DFT results

Q: What does r²SCAN give for NaCeAu2P2 (P-3m1)?
A: The magnetisation is 0.095 T and the spin polarisation at Fermi level is 11 %.

In the lab, KSbF6 (Ia-3) shows a density of 3.457 g/cm³ (cubic).
Task: estimate the r²SCAN result for potassium hexafluoroantimonate (No. 206).
Answer: shear modulus 8.7 GPa, Young's modulus 22.9 GPa, Poisson ratio 0.31, density 3.49 g/cm³, hydrostatic bulk modulus 19.8 GPa and universal anisotropy index 0.51

Q: What does r²SCAN give for La2Ir2Si (No. 15)?
A: The mean interband ε2 from 800 to 2500 nm is 34.

Task: estimate the r2SCAN+U+rVV10 result for Fr2KCrCl6 (No. 225).
Answer: quadrupole coupling size (Cl) 22.7 MHz and highest NQR line (Cl) 11.4 MHz

Task: estimate the r2SCAN shifted to the HSE06 gap result for Ca2Cu(Te2O4F2)(TeO3)2 (No. 2).
Answer: refractive index at 589 nm (at 52° from b) 1.73, refractive index at 589 nm (at 48° from a) 1.85 and refractive index at 589 nm (at 42° from b) 1.86

Task: estimate the r²SCAN result for SrIn7 (No. 225).
Answer: permittivity at 633 nm (ε1) -33 and permittivity at 633 nm (ε2) 15

Task: estimate the r²SCAN result for Cs2Pa3PuO12 (R-3m).
Answer: electrons per atom (filled shells, Pu 6d) 1.6, band centre from the valence band top (filled shells, Pu 6d) -3.36 eV, electrons per atom (filled shells, Pu 5f) 4.7, band centre from the valence band top (filled shells, Pu 5f) -1.88 eV, electrons per atom (filled shells, O 2p) 4.5 and band centre from the valence band top (filled shells, O 2p) -1.94 eV

Task: estimate the r²SCAN result for Ca3AlP3 (No. 14).
Answer: electron mass (along [101]) 0.40 m_e, electron mass (along b) 0.72 m_e and electron mass (at 19° from [10−1]) 1.4 m_e

Task: estimate the r²SCAN result for Y12InGa6 (Im-3).
Answer: mean Bader charge (Y) 1.26 e, mean Bader charge (In) -2.66 e and mean Bader charge (Ga) -1.89 e

Task: estimate the r²SCAN result for Ba2AuSn (No. 123).
Answer: mean Bader charge (Ba) 1.21 e, mean Bader charge (Au) -1.15 e and mean Bader charge (Sn) -1.26 e

Task: estimate the r²SCAN result for PdPtAg2 (No. 160).
Answer: calculated band gap with spin-orbit coupling 0.00 eV

Task: estimate the r2SCAN+rVV10 shifted to the HSE06 gap result for RaAl2Se4 (No. 97).
Answer: refractive index at 589 nm (across c) 2.25 and refractive index at 589 nm (along c) 2.32

Q: What does r²SCAN give for ScZr2Ir4Zn (No. 166)?
A: The states at the Fermi level is 0.44 per eV per atom.

Task: estimate the r2SCAN+U result for ordered Na1.5Li1.5FeCO7P (No. 1).
Answer: volume 11.0 Å³ per atom

Task: estimate the r2SCAN+rVV10 result for Rb2Ac2USe6 (No. 12).
Answer: electrons per atom (filled shells, Rb 4p) 6.0, band centre from the valence band top (filled shells, Rb 4p) -10.97 eV, electrons per atom (filled shells, Ac 6d) 1.8, electrons per atom (filled shells, Ac 5f) 0.4, band centre from the valence band top (filled shells, Ac 5f) -2.55 eV and electrons per atom (filled shells, U 6d) 2.3

Task: estimate the r2SCAN+U result for SrMo(PO4)2 (P-1).
Answer: bulk over shear modulus 1.89, longitudinal sound speed 4.42 km/s, transverse sound speed 2.46 km/s, mean sound speed 2.74 km/s, Debye temperature 342 K and minimum lattice thermal conductivity 0.91 W/(m K)

Task: estimate the r²SCAN result for Mg2Ir3PdSn4 (No. 115).
Answer: volume 20.4 Å³ per atom

Task: estimate the r2SCAN+rVV10 result for K3Nd2AcTe6 (No. 12).
Answer: electron density of states mass 1.2 m_e, effective density of conduction states at 300 K 3.2e+19 per cm³, distance to the next conduction band 0.26 eV, hole mass 0.67 m_e, hole density of states mass 1.1 m_e and effective density of valence states at 300 K 3.1e+19 per cm³

Q: What does r²SCAN give for SrGa2Al2 (No. 139)?
A: The absorption of a small sphere in water (400 to 700 nm) is 9.5 μm²/μm³ and the absorption of a small sphere in water (700 to 1350 nm) is 5.6 μm²/μm³.

Q: What does r2SCAN+rVV10 give for KLiUTe3 (Cmcm)?
A: The magnetic moment is 0.00 μB per atom.

Task: estimate the r²SCAN result for Ba2Pd4Si3 (No. 64).
Answer: states at the Fermi level per eV per atom of its element (Ba 5d) 0.41, states at the Fermi level per eV per atom of its element (Pd 4d) 0.26 and states at the Fermi level per eV per atom of its element (Si 3p) 0.53

Task: estimate the r²SCAN result for Mg8Rh2Ir (C2/m).
Answer: mean Bader charge (Mg) 1.48 e, mean Bader charge (Rh) -3.71 e and mean Bader charge (Ir) -4.43 e

Task: estimate the r²SCAN result for K2HfTe3O12 (No. 166).
Answer: distance to the next valence band 0.00 eV

Q: What does r²SCAN give for SrMgAu2Sn (No. 119)?
A: The states at Fermi level with spin-orbit coupling is 0.57 per eV per atom.